Task: estimate the ωB97M-V/SMD//B3LYP-D4 result for the aqueous oxidation of the Si-H bond of Si(SiH3)(NH2)(OH)-H (a cluster model of silicon with nitrogen) by H2O2 (3 further explicit waters, etchant at 1 mol/L, multistep oxidation) (remark: this method missed its lab check; probably overstates the barrier, as another protonated group would leave first; probably too high, as this functional overestimates saddles with a long O-O bond).
Answer: Gibbs energy barrier at 25 °C (largest rise from the reactants or any minimum reached first) 90.2 kJ/mol, log10 of the Eyring rate per bond in s⁻¹ (25 °C, 1 mol/L of etchant) -3.0 and log10 of the second-order Eyring rate constant per bond in L mol⁻¹ s⁻¹ (25 °C, dilute limit) -0.7